Simulation summary

crystal & system & functional & remark & result \\
\hline
bare (010) surface of NiSi (space group Pnma, b < a and b < c) & Cl atom (bonded to Al, and to Ni of the surface) of intact adsorbed AlMeCl2, coverage 0.89 per nm² & r2SCAN+rVV10 & the thin slab distorts; the surface is metastable, as it has a lower form; at best metastable, as a reacted form is lower & d(Cl–Al) 2.23 Å; chlorine–nickel bond distance to the surface 2.38 Å; height above the topmost non-hydrogen atom of the adsorbate-free surface 2.3 Å \\
fluorinated m-HfO$_2$(-111) slab with 18.3 F atoms per nm² of surface & Cl atom (bonded to Al, and to Hf of the surface) of intact adsorbed AlMe2Cl, coverage 0.76 per nm² & r2SCAN+rVV10 & the surface is metastable, as it has a lower form; a bond of the surface opens & d(Cl–Al) 2.31 Å; chlorine–hafnium bond distance to the surface 2.66 Å; height above the topmost non-hydrogen atom of the adsorbate-free surface 0.5 Å \\